First-principles data

[HSE] dangling bond on an N atom bonded to two Si atoms close to the interface of nitrided SiO₂ with Si(110), 0.2 Å deep in Si, measured from interface 2 (remark: one site in one model): total spin magnetic moment (q = -1) = 0.00 μB, N–Si bond length, the shortest bond of the N atom, in charge state -1 = 1.623 Å, IAO charge of the N atom, charge state -1 = -1.18 e
[harmonic transition-state theory on r²SCAN+rVV10//rev-vdW-DF2] the reaction SiH2I* → SiHI* + H* on Si-terminated CoSi2(111) (remark: the same calculation in rev-vdW-DF2 missed its lab check on barriers): log10(kf/s⁻¹) at 200 °C = 12.0, log10(kf/s⁻¹) at 300 °C = 12.1, log10(kf/s⁻¹) at 400 °C = 12.2, log10 of the backward rate constant in site⁻¹ s⁻¹ at 300 °C and unit coverages = 7.7
[harmonic transition-state theory on optB88-vdW//rev-vdW-DF2] splitting of adsorbed CH₃O into adsorbed HCHO and one hydrogen adatom on the silicon-terminated (210) face of HfSi (axis lengths b < c < a) (remark: the same calculation in rev-vdW-DF2 missed its lab check on barriers): log10(kf/s⁻¹) at 200 °C = -2.4, log10(kf/s⁻¹) at 300 °C = 0.0, log10(kf/s⁻¹) at 400 °C = 1.8, log10 of the backward rate constant in site⁻¹ s⁻¹ at 300 °C and unit coverages = 6.2
[r²SCAN-D4//ωB97X-D3(BJ)] gas-phase ion-pair formation e⁻ + MoO2(OiPr) → MoO2⁻ + OiPr⁺ (rearranged) + e⁻ (remark: not checked against measurements): reaction threshold energy from thermochemistry at 0 K = 8.21 eV
[r²SCAN+rVV10] bare TiN(100), reaction Ru(tmm)(CO)3 → Ru(tmm)(CO)2* + CO* (Ru(tmm)(CO)3 = tricarbonyl(trimethylenemethane)ruthenium) at a full inhibitor layer of pivalic acid (bound by tBuCOOH → C5H9O2* + ½ H2; 3.9 per nm²), less one molecule per cell,, 1.78 nm² cell (remark: not checked against measurements): reaction energy with the products still adsorbed, referenced to the separated reactants = 1.70 eV
[LAK with a full core hole on r²SCAN geometries] low-density a-InGaZnO₄ model with ρ = 5.24 g·cm⁻³, O atom (neighbours Ga at 1.93 Å (which has 4 O), In at 2.10 Å (5 O), Zn at 2.23 Å (4 O), In at 2.28 Å (5 O)), no defects, quench #4, broadening = 1 eV, energy calibrated to expt. ZnO peak (remark: such values missed their lab check; a learned potential made the glass): X-ray absorption onset E_onset at the O K edge (0.25 Mb criterion) = 531.75 eV, normalized first moment of the O K-edge XAS spectrum over 528–548 eV = 538.37 eV, 1st peak energy in O K-XANES (of 4 peaks) = 533.1 eV, O K-edge XAS peak position (peak 2 of 4) = 537.5 eV, oxygen K-edge NEXAFS peak position (3rd peak out of 4) = 539.8 eV, photon energy of the 4th of 4 absorption maxima at the oxygen K edge = 543.0 eV
[LDA] 5-layer stack of BN in Ab Ca Ac Ca Ab stacking, anion positions in capital letters, lowest atomic plane first (remark: not checked against measurements; the LDA lacks long-range dispersion): binding energy per interface between layers = 10.19 meV/Å²
[r²SCAN] MgO (Fm-3m), cleavage on the (211) plane, cut between atomic planes 0.86 Å apart, with Mg and O outermost on both sides (remark: not checked against measurements): relaxed W_sep (1×1 cell, total for the two surfaces) = 6.28 J/m^2, sum of the unrelaxed surface energies of the two cleavage faces (γ1 + γ2) = 8.76 J/m^2, theoretical cohesive strength for rigid-block separation = 49.3 GPa, opening displacement at peak traction = 0.71 Å, rigid W_sep per broken bond = 1.47 eV
[r²SCAN ΔSCF on r²SCAN+rVV10 geometries] amorphous SiO₂ with a surface OH density of 4.1 nm⁻², C atom (in C3H9HfNO; bonded to 2 H, N and C) of the adsorbed product of the step (O)2Hf(NEtMe)2* + H2O → (O)2Hf(NEtMe)(OH)* + HNEtMe (earlier: Hf(NEtMe)4 binds at O-H and loses NEtMe as HNEtMe, then the grafted group loses NEtMe as HNEtMe to another O-H), adsorbate coverage of 0.69 per nm² (remark: its lab check passed, but had no case like this; one small patch, and a learned potential made the glass; the surface is metastable, as it has a lower form; the product may have lower forms): EB(C 1s) (adsorbate-free surface E_vac = 0, calibrated to one experimental line) = 290.90 eV
[LDA] Ba-substituted polar orthorhombic ZrO₂ with Ba on 3.12% of cation sites and 1.56% of the O sites vacant to compensate it, epitaxially strained to the (001) plane of the polar phase at -3% biaxial strain, in its own lowest-energy orientation, single Zr₃₁BaO₆₃ SQS (remark: not checked against measurements): theoretical bandgap (counting any defect levels) = 3.68 eV
[B2GP-PLYP-D3(BJ)//ωB97X-D3(BJ)] gaseous Ti(NMe2)2(OH)⁻, singlet, anion of: bis(dimethylamido)(hydroxo)titanium (remark: a ground state's spin is unsure): S–T gap E_triplet − E_singlet (without ZPVE) = -0.08 eV
[HSE06 on r²SCAN geometries] a-In–Ga–Zn–O with cation ratio In:Ga:Zn = 5:1:3, O atom (bonded to 2 Ga and 2 Zn; 3.51 Å from the defect) at an O vacancy holding one H (charge +1; as H on metal; the missing O was bonded to 1 Ga and 2 Zn; nearest metals Ga at 1.9 Å, Zn at 2.0 Å, Zn at 2.3 Å, In at 3.0 Å and Ga at 3.4 Å) (remark: such values missed their lab check; a learned potential made the glass): ¹⁷O quadrupole coupling C_Q (eQV_zz/h) = 3.28 MHz